Computed values

Q: What does HSE06 give for LuWO4Cl (P-1, #2)?
A: The calculated Eg (direct) is 5.05 eV.

Q: What does r²SCAN give for iron copper germanide (Fe2CuGe) (F-43m, #216)?
A: The magnetization M is 0.00 Bohr magnetons per atom.

Task: estimate the r²SCAN+rVV10 result for Ag3BiS2Br2 (R-3m, #166).
Answer: D_calc 6.94 g cm⁻³, ΔE vs. competing phases 6 meV atom⁻¹ and cohesive energy 3.03 eV/atom

Q: What does r²SCAN give for CsAgCl2 (Pna21)?
A: The magnetization M is 0.00 Bohr magnetons per atom.

Task: estimate the a test of r²SCAN's magnetic order (no splitting calculated) result for SrOsOF4 (C2/c, #15).
Answer: HSE06 mean altermagnetic band splitting 0.000 eV

Q: What does r²SCAN+U give for yttrium chromium oxide (Y2CrO5) (Pnma, #62)?
A: The energy change from FM to the most stable non-FM ordering is -1 meV per magnetic atom.

Q: What does r²SCANh give for Ba2(SeO3)(SeO4) (P21/m, #11)?
A: The volume is 16.4 Å³/atom.

Task: estimate the HSE06 result for aluminum selenide (AlSe) (R3m, #160).
Answer: calculated Eg (direct) 2.94 eV

Task: estimate the GW (G0W0@r²SCAN) result for rubidium silver carbide (RbAgC2) (P4/mmm, #123) (start: r²SCAN).
Answer: calculated band gap 4.59 eV

Q: What does r²SCAN+rVV10 give for cesium tantalum chloride (Cs2TaCl6) (Fm-3m, #225)?
A: The maximum magnetic moment on an individual atom is 0.55 μB, the net magnetization is 0.04 T and the energy change from FM to the most stable non-FM ordering is 2 meV per magnetic atom.

Q: What does PBE give for Cs2Ni(CO3)2 (C2/m, #12)?
A: The volume is 19.7 Å³/atom.

Task: estimate the r²SCAN result for CsNbBr3 (P63/mmc).
Answer: volume 32.7 Å³/atom

Task: estimate the r²SCAN result for calcium lanthanum tantalum nitride (Ca3La2Ta2N6) (I4/mmm, #139).
Answer: volume 19.1 Å³/atom

Q: What does HSE06 give for Li5Mg2Bi3 (Imm2)?
A: The calculated Eg (direct) is 1.04 eV and the D_calc is 5.15 g cm⁻³.

Q: What does r²SCAN give for hafnium titanium sulfide (Hf2Ti3S2) (C2/c, #15)?
A: The magnetization M is 0.00 Bohr magnetons per atom.

Task: estimate the PBE result for LaZnTl intermetallic (P63mc, #186).
Answer: formation energy -0.40 eV/atom